Simulation summary

r2SCAN predicts that LaTiSbO6 [P312] (temperature: 300, carriers: electrons, doping: 19) has a high-frequency dielectric constant used as input to AMSET of 4.2.